We ran r2SCAN+rVV10 on KLuGeS3 in P21/m, no. 11 and found that its centroid of the occupied Ge 4s PDOS (E_VBM = 0) is -7.36 eV, its 4p orbital population per Ge atom (occupied states) is 2.1, its 3p orbital population per S atom (occupied states) is 4.7 and its centroid of the occupied S 3p PDOS (E_VBM = 0) is -2.74 eV. When Sr2Cu3ZnAs4 in P-4m2, no. 115 is calculated with DFT-r2SCAN, the Fermi-level density of states is 0.14 per eV per atom. We ran DFT-HSE06 on double perovskite Rb2NaInF6 and found that its computed direct band gap is 7.80 eV and its computed Eg (with SOC) is 7.77 eV. We ran r2SCAN+U on Mn2VO6 in P42/mnm, no. 136 and found that its E_VBM − E_VBM(opposite spin) is 0.58 eV and its conduction band edge splitting ΔEc between spin channels is 1.25 eV. We ran r2SCAN + SOC on NaAg2InBr6 in R3, no. 146 and found that its valence-band spin splitting Δv is 9 meV, its valence-band spin-splitting strength αv is 0.11 eV Å and its SOC-induced conduction-band spin splitting is 0.00 meV. When YCu2Sn in P63/mmc, no. 194 is calculated with DFT-r2SCAN, the bare plasma frequency ωpl is 4.17 eV, the rms electron group velocity at EF is 5.06 ×10⁵ m/s, the ρ·λ is 15.9 ×10⁻¹⁶ Ω m², the ħω_p,min is 2.82 eV, the maximum plasma frequency is 4.70 eV and the best-axis ρλ is 12.8 ×10⁻¹⁶ Ω m². When BaRh2Sn2 in P4/nmm, no. 129 is calculated with DFT-r2SCAN, the Re(ε) at 633 nm is -3.0 and the dielectric loss factor ε″ at 633 nm wavelength is 15. We ran r2SCAN+U on Er2Co(SO4)2(TeO3)2 in P-1, no. 2 and found that its density-of-states mass of conduction electrons is 13 mₑ, its Nc at room temperature is 1.2e+21 cm⁻³, its E(next same-spin CB) − E(lowest CB) is 0.34 eV, its separation between Ec↑ and Ec↓ is 0.38 eV, its effective mass of holes is 11 mₑ and its hole density-of-states effective mass is 8.3 mₑ. We ran r2SCAN+rVV10 on BaZrZnAs3 in P21/m, no. 11 and found that its computed energy band gap is 0.00 eV. We ran DFT-r2SCAN on 36H-silicon carbide in P3m1, no. 156 and found that its dE_g/dP is -0.5 meV/GPa, its computed derivative of the band gap with respect to ln V is 0.12 eV, its computed derivative of the smallest direct gap with respect to ln V is -0.13 eV and its bulk modulus is 228 GPa. As measured, SiC (3C, F-43m) has a pressure slope of the gap of -4 meV/GPa (indirect gap, initial slope at zero pressure, corrected for TO(X) phonon shift, optical absorption). As measured, SiC (β (3C), F-43m) has a bulk modulus of 225 GPa (298 K, from elastic constants). When BaIr2O6 in P-31m, no. 162 is calculated with DFT-r2SCAN, the B/G ratio is 2.89, the longitudinal wave velocity is 4.32 km s⁻¹, the shear sound velocity is 2.10 km s⁻¹, the average speed of sound is 2.36 km s⁻¹, the Debye temperature is 284 K and the lower limit of lattice thermal conductivity is 0.78 W m⁻¹ K⁻¹. When MnWMoO6 in Pc is calculated with r2SCAN+U, the computed derivative of the smallest direct gap with respect to ln V is 1.31 eV, the logarithmic volume derivative of the magnetic moment is 0.29 and the bulk modulus is 185 GPa. We ran DFT-r2SCAN on Ti8C2N3 in C2/m and found that its average partial charge on titanium by Bader partitioning is 1.26 e, its average partial charge on carbon by Bader partitioning is -2.18 e and its average partial charge on nitrogen by Bader partitioning is -1.92 e. We ran DFT-r2SCAN on LiLaOS in P4/nmm, no. 129 and found that its 3p orbital population per S atom (occupied states) is 5.1 and its centroid of the occupied S 3p PDOS (E_VBM = 0) is -1.19 eV. When K2Na(O2)4 in P-1 is calculated with DFT-r2SCAN, the mh* at 14° from [011] is 1.5 mₑ, the valence-band hole effective mass at an angle of 13° to a is 7.0 mₑ and the mh* at 20° from [11−1] is 14 mₑ. We ran DFT-r2SCAN on AuGa5 in C2/m, no. 12 and found that its Re(ε) at 633 nm is -27 and its dielectric loss factor ε″ at 633 nm wavelength is 38.